Formula, Space group, Theory, Hole mass (harmonic mean over directions) [m_e]
BaSrTiSe4, P21/m, PBEsol, 0.809